Mo<sub>3</sub>S<sub>2</sub>Se<sub>4</sub> (P-3m1) | r2SCAN+rVV10 (remark: without LO-TO splitting) | highest-frequency Γ mode without LO–TO splitting 392 cm⁻¹
Cl<sub>4</sub>NaOTa (C2) | r2SCAN+D3(BJ) (remark: without LO-TO splitting) | highest-frequency Γ mode without LO–TO splitting 528 cm⁻¹
HfZrSnSe6 (P312) | optB88-vdW (remark: without LO-TO splitting) | highest-frequency Γ mode without LO–TO splitting 225 cm⁻¹
HgSeSnTe (P6<sub>3</sub>mc) | rVV10 (remark: without LO-TO splitting) | highest-frequency Γ mode without LO–TO splitting 171 cm⁻¹
BW<sub>2</sub> (I4/mcm), +1.5% strain applied along the [100] axis | DFT (r2SCAN) (remark: without LO-TO splitting) | highest-frequency Γ mode without LO–TO splitting 586 cm⁻¹
Ca<sub>6</sub>GaInO<sub>2</sub> (Fm-3m) | N12 (remark: without LO-TO splitting) | highest-frequency Γ mode without LO–TO splitting 330 cm⁻¹
AlGa<sub>2</sub>P<sub>3</sub> (P3m1), same cell size and shape as Ga<sub>2</sub>AlAs<sub>3</sub> | MACE-MPA-0 (machine-learned potential) (remark: without LO-TO splitting) | highest-frequency Γ mode without LO–TO splitting 373 cm⁻¹
ZrPdTe4 (P-3m1) | PET-OMat-S (machine-learned potential) (remark: without LO-TO splitting) | highest-frequency Γ mode without LO–TO splitting 218 cm⁻¹
Br<sub>2</sub>Cl<sub>2</sub>Cs<sub>2</sub>Zn (I4/mmm), same cell size and shape as Cs<sub>2</sub>CdCl<sub>2</sub>Br<sub>2</sub> | DFT-PBEsol (remark: without LO-TO splitting) | highest-frequency Γ mode without LO–TO splitting 205 cm⁻¹
Nb4W (I4/m), +1.5% biaxial strain in the (001) plane | DFT (r2SCAN) (remark: without LO-TO splitting) | highest-frequency Γ mode without LO–TO splitting 218 cm⁻¹
CdMg3Te4 (R3m) | DFT-PBEsol (remark: without LO-TO splitting) | highest-frequency Γ mode without LO–TO splitting 273 cm⁻¹
CaCo<sub>2</sub>Si<sub>2</sub> (I4/mmm) | hybrid DFT (HSE06) (remark: without LO-TO splitting) | highest-frequency Γ mode without LO–TO splitting 408 cm⁻¹